First-principles data

We ran r2SCAN with HSE06 band edges on interstitial Cu in β-Ga2O3 (C2/m) (remark: a lower state may be missing; a further charge may be stable) and found that its lowest stable charge state is 0.00 e.

When a free-standing (001) film of 8 cation layers cut from monoclinic (P21/c) Hf0.5Zr0.5O2 (Hf and Zr in alternate planes, bare) is calculated with one-shot HSE06 on r2SCAN+rVV10 orbitals and geometries (remark: not checked against measurements; the k-mesh can miss a band edge), the χ (from bulk CBM, face with higher E$_{vac}$) is 2.97 eV and the electron affinity E$_{vac}$ − E$_C$ (bulk E$_C$, lower of the two faces' vacuum levels) is 2.80 eV.

We ran DFT (r2SCAN) on Rh incorporated on the Hf sublattice in baddeleyite-type HfO$_2$ (net spin 3 μB at charge +2 and 2 μB at charge +1) (remark: the same atoms are lower as another defect; the spin is unsure; one charge would lose its carrier to a band; the host also self-traps holes; such energies were too low in their lab check) and found that its vertical photoionization energy for hole emission from charge state +2 is 0.42 eV.

When Si–F bond cleavage in Si(OH)$_3$-F via acid hydrolysis with H$_3$O⁺ in water (3 further explicit waters, etchant at 1 mol/L, associative path) is calculated with ωB97M-V/SMD//B3LYP-D4 (remark: this method missed its lab check; probably too high, as the hydronium must stay beside the bond), the activation free energy at 25 °C (largest rise from the reactants or any earlier minimum) is 97.9 kJ/mol, the common logarithm of the transition-state theory (TST) rate per bond per second in 1 molar etchant at 25 °C is -4.4 and the Eyring log(k$_2$/M⁻¹ s⁻¹) per bond at 25 °C and infinite dilution is -4.4.

We ran DFT (r2SCAN) on the 12 non-hydroxyl O atoms (those within 4 Å of the defect) at interstitial H (charge +1; as a hydroxyl; nearest metals Ga at 2.3 Å, Zn at 2.5 Å, Zn at 2.5 Å, In at 2.6 Å and Zn at 2.7 Å) in InGaZnO$_4$ (amorphous) (remark: not checked against measurements; a learned potential made the glass; without the cell's charged background, about 0.2 eV higher per unit of positive charge) and found that its mean initial-state chemical shift in O 1s binding energy with respect to the same sites in the defect-free host is 0.14 eV.

We ran ωB97M-V//r2SCAN+rVV10 on the reaction O-H* + Ru(tmm)(CO)3 → O-Ru(CO)3(tmm·H)* (Ru(tmm)(CO)3 = tricarbonyl(trimethylenemethane)ruthenium) at a full inhibitor layer of butyltrihydroxysilane (bound by Si(nBu)(OH)3 + H* → SiC4H11O2* + H2O; 2.8 per nm²) on amorphous SiO2 with 4.1 OH per nm² (1.45 nm² cell) (remark: not checked against measurements; from a constrained structure, not a true saddle; one patch of a glass that a learned potential made; the slab has a lower form; the true top may be higher) and found that its transition-state energy relative to the separated reactants is -0.11 eV, its activation barrier relative to the adsorbed state is 0.65 eV and its ΔE$_{TS}$, inhibited minus uninhibited surface, each at its best site is -0.24 eV.

We ran ωB97M-V//ωB97X-D3(BJ) on gaseous AlMe(NMe2)2 (name: bis(dimethylamido)(methyl)aluminium) and found that its E(cation//cation) − E(cation//neutral) is -0.30 eV.

We ran RPBE on a single Ru adatom on Cu(100) with Ru in a quarter of its top layer (remark: not checked against measurements; the slab's magnetism may be an artefact; the added element's arrangement is assumed) and found that its E$_a$ for exchange with a surface atom is 0.372 eV.

We ran hybrid DFT (HSE06) on a Ga dangling bond (backed by two As and one O) with added Cl near the interface of Al2O3 on cation-terminated In0.5Ga0.5As(001) (0.4 Å into the In0.5Ga0.5As from interface 1, the upper cation-terminated (001) face of In0.5Ga0.5As against Al2O3) (remark: one site in one model; the site was built around H, so may be tight; a lower structure may be missing; not checked against measurements) and found that its energy change upon passivation, with atoms supplied by or released as Cl$_2$ molecules and the Fermi energy at the center of the In$_{0.5}$Ga$_{0.5}$As bandgap (negative when exothermic) is -2.01 eV and its passivation reaction energy (negative if exothermic) from HCl, releasing 1/2 H2 (Fermi level at mid-gap of In0.5Ga0.5As) is -1.03 eV.

We ran ωB97X-D3(BJ) on the bimolecular gas-phase addition step SiH$_4$ + MoO$_2$I$_2$ → Mo(SiH$_3$O)(OH)I$_2$ and found that its atomic charge of Mo in the first reactant from Hirshfeld population analysis is 0.75 e, its length of the hydrogen–silicon bond that reacts in the second reactant is 1.48 Å and its Mayer bond order of the reacting H-Si bond in the second reactant is 0.96.

When the gas-phase dissociative electron attachment e⁻ + BuPO3H2 → CH3CH2CH2CH2P(O)OH⁻ + OH (parent molecule: butylphosphonic acid) is calculated with CCSD(T)//ωB97X-D3(BJ) (remark: not checked against measurements), the 0 K thermochemical threshold energy is 3.24 eV.

We ran HSE06 on r2SCAN+rVV10 geometries on parallel-stacked bilayer MoSi$_2$N$_4$ (AbBcBbA BcCaCcB) (sites lettered from the bottom, anions in capitals, in an applied vertical field D/ε0, positive upward, atoms held fixed, steps are vacuum above minus below, without the applied field's own drop) (remark: not checked against measurements) and found that its electrostatic potential step at D/ε$_0$ = -2 V/nm is -2917.0 mV, its electrostatic potential step at D/ε$_0$ = 0 V/nm is 125.6 mV and its electrostatic potential step at D/ε$_0$ = 2 V/nm is 3168.1 mV.

We ran rev-vdW-DF2 on solid Ru(C14H20Si2) (C14H20Si2 has SMILES C[Si](C)(c1ccc[cH-]1)[Si](C)(C)[c-]1cccc1) (molecular crystal, space group P21/c, 4 formula units per primitive cell, hypothetical packing copied from the Os analogue) (remark: this method missed its lab check on differences between like compounds; this functional's sublimation energies depend on the pseudopotentials) and found that its static sublimation energy without vibrational contributions is 115.5 kJ/mol, its latent heat of sublimation at 298 K, estimated by subtracting 2RT from the static energy is 110.5 kJ/mol, its cohesive energy of the crystal relative to unrelaxed molecules is 118.9 kJ/mol and its intramolecular energy change on going from the crystal conformation to the relaxed gas-phase conformation is -3.4 kJ/mol.

We ran PBE0-D3(BJ) on gaseous Mn(dmae)2 (dmae: 2-dimethylaminoethoxo) and found that its total dipole moment is 3.75 D, its E$_{HOMO}$ is -5.00 eV, its calculated E$_{gap}$ (HOMO-LUMO) is 4.63 eV, its zero point energy is 757.0 kJ/mol, its S°_298 is 542 J/(mol K) and its harmonic frequency of the strongest IR band is 1156 cm⁻¹.

When the transition state in the aqueous cleavage of the Si-O bond of Si(CH3)3-OSi(CH3)3 by water (3 further explicit waters, in pure water, direct path with no adduct; at this point: Si-O forms, Si-O breaks and 4 H transfers) is calculated with ωB97M-V/SMD//B3LYP-D4, the WBI of the Si–O bond to the leaving group is 0.42, the IAO charge on the central Si atom is 1.50 e, the partial charge on the leaving oxygen from intrinsic atomic orbital analysis is -0.98 e and the Wiberg bond index (WBI) for the incipient Si–O bond is 0.44.

We ran RPBE on HBr adsorbed on bare Ru(0001) (coverage 0.99 per nm², reacted: split into Br (on Ru) and H (on Ru), 1 Br-H bond opened) (remark: the same calculation in r2SCAN+rVV10 missed its lab check; other products may be lower) and found that its E$_{ads}$ for reactive adsorption from the gas phase (negative if exothermic) is -2.03 eV.